DFT results

Oxygen at the arsenic position (O_As) in InGa₃As₄ (P4̄3m) was studied in r2SCAN+rVV10 with HSE06 band edges, where its ZPL energy for hole capture by the -1 charge state equals 0.52 eV, its Franck-Condon shift dFC for capture of a hole by a center of charge -1 equals 0.47 eV, its avg. phonon energy (h⁺ capture at q = -1) equals 18 meV, its lower bound on the HR factor for hole capture at charge -1 equals 26.1 and its classical barrier ΔEb for non-radiative hole capture in the -1 charge state equals 0.00 eV.

Within r²SCAN, a (100) slab of melilite-type Ca₂ZnSi₂O₇ (outermost layer O, subsurface Ca) is found to have a filled surface-state position with respect to the VB maximum of 0.76 eV, an unoccupied surface-state depth (Ec − Ess) of 0.11 eV and a direction-averaged surface stress (tensile positive) of 1.1 N/m.

Within r²SCAN, a (010) slab of MgNb₂O₄ (Pbcm) (outermost layer a half-occupied layer of Mg, subsurface 2 O, 2 Nb, 2 O, Mg and 2 O) is found to have an unoccupied surface-state depth (Ec − Ess) of 1.49 eV and a direction-averaged surface stress (tensile positive) of -2.1 N/m.

Within r2SCAN with HSE06 band edges, In vacancy in wolframite InTaO4 (P2/c) (remark: further charges may be stable) is found to have a ZPL (e⁻ capture at q = +1) of 3.65 eV, a reorganisation energy λ for electron capture by a centre of charge +1 of 1.74 eV, a peak photon energy emitted if electron capture by the +1 charge state is radiative of 1.91 eV and a FWHM at 300 K of the luminescence from electron capture by a centre of charge +1 of 0.87 eV.

The (001) surface of BaSrHf2O6 (I-42m) (ending in BaSrO2 over Hf2O4, from the bulk band edges) was studied in r²SCAN, where its ionization potential (IP) equals 4.16 eV.

Sn₅Te₇ (P3̄m1) was studied in r2SCAN+rVV10, where its theoretical band gap in the presence of spin-orbit coupling equals 0.00 eV.

Interstitial Ca in CaAgP (P-62m) was studied in r2SCAN with HSE06 band edges (remark: further charges may be stable), where its (2+/+) charge transition level above the VBM equals 0.13 eV, its (2+/+) charge transition level below the CBM equals 0.02 eV, its (+/0) charge transition level above the VBM equals 0.15 eV and its (+/0) charge transition level below the CBM equals 0.01 eV.

A (0001) slab of Nb₂CP MAX phase (outermost layer a half-occupied layer of P, subsurface Nb) was studied in r²SCAN, where its direction-averaged surface stress (tensile positive) equals 3.9 N/m.

A (111̄) slab of α-nickel molybdate (outermost layer 3 O, subsurface Mo) was studied in r2SCAN+U, where its unoccupied surface-state depth (Ec − Ess) equals 0.41 eV and its direction-averaged surface stress (tensile positive) equals -0.6 N/m.

The (112) surface of Na4FeO4 (P-1) (ending in O (out of NaO) over Na, Na (out of NaO) and NaFe) was studied in r2SCAN+U, where its unoccupied surface-state depth (Ec − Ess) equals 0.14 eV and its direction-averaged surface stress (tensile positive) equals 0.6 N/m.

A (201̄) slab of PbFe₂(AsO₄)₂(OH)₂ (C2/m) (outermost layer a half-occupied layer of PbFe₂, subsurface 2 O, from the bulk band edges) was studied in r2SCAN+U, where its E_vac − E_CBM equals 5.03 eV.

Mg on Tb's site in Tb3ONSe2 (C2/m) (site 4i at 0.19 0 0.68) was studied in r2SCAN with HSE06 band edges (remark: further charges may be stable), where its FWHM at 300 K of the luminescence from electron capture by a centre of charge 0 equals 0.42 eV.

Within r²SCAN, a (100) slab of NbRh (P2/m) (outermost layer a half-occupied layer of Rh, subsurface NbRh) is found to have a direction-averaged surface stress (tensile positive) of 2.4 N/m.

Within HSE, arsenic at the silicon position (As_Si) in Ag₂SiO₃ (silver metasilicate) (P2₁2₁2₁) is found to have a (+/0) charge transition level above the VBM of 1.93 eV and a (+/0) charge transition level below the CBM of 0.09 eV.

A (011) slab of V₂O₃ (vanadium(III) oxide) (Iba2) (outermost layer VO₂, subsurface V₂O₂, from the bulk band edges) was studied in r2SCAN+U, where its E_vac − E_CBM equals 3.39 eV.

A (310) slab of TbNi₂B₂ (C2/c) (outermost layer NiB₂, subsurface Tb) was studied in r²SCAN, where its perpendicular relaxation of the outermost boron atoms away from the slab's central plane equals -0.14 Å and its perpendicular relaxation of the outermost nickel atoms away from the slab's central plane equals -0.16 Å.